DFT results

cyclo[C(C(C)(CH<sub>3</sub>))CHCHC(CH<sub>3</sub>)CHCH]* → cyclo[C(C(C)(CH<sub>3</sub>))CHCHC(CH<sub>2</sub>)CHCH]* + H* on Ru(0001) by optB88-vdW//rev-vdW-DF2 (remark: not checked against measurements) => reaction energy (each species adsorbed separately) -0.21 eV
bond-breaking step that turns adsorbed CHNH into adsorbed HCN plus hydrogen adatom on Hf/N-terminated HfN(100) by RPBE//rev-vdW-DF2 (remark: not checked against measurements; the program warned about an electronic state) => reaction energy (each species adsorbed separately) 0.04 eV
the reaction CHNH* → HCN* + H* on Si-terminated hexagonal MoSi2(10-11) by r2SCAN+rVV10//rev-vdW-DF2 (remark: not checked against measurements) => reaction energy (each species adsorbed separately) -0.07 eV
clean (110) facet of W, reaction Hf(NMe2)4 → Hf(NMe2)3* + NMe2* (Hf(NMe2)4 = tetrakis(dimethylamido)hafnium) at a full inhibitor layer of bis(dimethylamino)dimethylsilane (bound by SiMe2(NMe2)2 → SiC4H12N* + C2H6N*; 1.3 per nm²), surface cell area 1.48 nm² by r2SCAN+rVV10 (remark: not checked against measurements; the inhibitors move aside, over an unknown barrier) => reaction energy (from the separated reactants to the adsorbed products) 0.93 eV
the reaction Ti(N(CH3)2)(NH2)(Cp)* → Ti(NH2)(Cp)* + N(CH3)2* on N/Ti-terminated TiN(100) by optB88-vdW//rev-vdW-DF2 (remark: this method puts whole depositions too far uphill) => reaction energy (each species adsorbed separately) 0.99 eV
the reaction MoOF2* → MoF2* + O* on Mo(321) by RPBE//rev-vdW-DF2 (remark: this method puts whole depositions too far uphill) => reaction energy (each species adsorbed separately) -0.24 eV
reaction CO* → C* + O* on N-terminated ε-TaN(10-11) by optB88-vdW//rev-vdW-DF2 (remark: not checked against measurements) => reaction energy (each species adsorbed separately) -1.43 eV
reaction CH<sub>3</sub>CCH(a) → CH<sub>3</sub>CC(a) + H(a) on IrSi(011), Si termination, b < a < c axis convention by optB88-vdW//rev-vdW-DF2 (remark: not checked against measurements) => reaction energy (each species adsorbed separately) 0.55 eV
clean α-Al<sub>2</sub>O<sub>3</sub>(0001) surface, etch step (*Cl)2(*O)3AlCl → the surface without it + AlCl3(g) (AlCl3 leaving; once the site has reacted with 3 HCl), 1.37 nm² supercell by RPBE//r2SCAN+rVV10 (remark: not checked against measurements) => reaction energy (to the separated products) 4.36 eV
Cl atom transfer from adsorbed AlH<sub>2</sub>Cl to the Al-terminated Al<sub>3</sub>Ti(110) surface, leaving AlH<sub>2</sub>* by r2SCAN+rVV10//rev-vdW-DF2 (remark: this method puts whole depositions too far uphill) => reaction energy (each species adsorbed separately) 0.37 eV
Ir(111) whose terrace holds 5.9 Cl atoms per nm², etch step *IrCl3 + *Cl → IrCl4(g) (the Ir is an adatom, and takes Cl from the terrace), 1.02 nm² supercell by rev-vdW-DF2//r2SCAN+rVV10 (remark: not checked against measurements; the open-shell product is less sure) => reaction energy (to the separated products) 4.20 eV, desorption energy of the gaseous product 3.75 eV, desorption energy of the gaseous product (from its lowest adsorbed form found) 4.21 eV
clean (111) facet of Cu, reaction SiMe3(OMe) → SiMe3* + OMe* (SiMe3(OMe) = methoxytrimethylsilane), surface cell area 0.88 nm² by r2SCAN+rVV10 (remark: not checked against measurements) => reaction energy (from the separated reactants to the adsorbed products) -0.21 eV
reaction Al(EtCp)* → Al* + (EtCp)* on Al-terminated RuAl(100) by r2SCAN+rVV10//rev-vdW-DF2 (remark: this method puts whole depositions too far uphill) => reaction energy (each species adsorbed separately) 0.05 eV
1,3-CHD_ads → cyclo[CH<sub>2</sub>CHCHCHCHCH]_ads + H_ads on the (111) facet of Rh, chd: 1,3-cyclohexadiene by RPBE//rev-vdW-DF2 (remark: not checked against measurements) => reaction energy (each species adsorbed separately) -0.45 eV
the reaction SiOC(CH3)(CHC(CH3)(O))* → acac* + Si* on Ni(111), acac: acetylacetonate by optB88-vdW//rev-vdW-DF2 (remark: not checked against measurements) => reaction energy (each species adsorbed separately) 0.34 eV
Si(110) with a single hydrogen atom chemisorbed on each first-layer silicon atom, etch step (*Si)(*SiH)SiF2 → the surface without it + SiF2(g) (SiF2 leaving; once the site has reacted with 1 HF), cell area 1.25 nm² by RPBE//r2SCAN+rVV10 (remark: r2SCAN+rVV10 missed its lab check on desorption) => reaction energy (to the separated products) 0.76 eV, desorption energy of the gaseous product -0.23 eV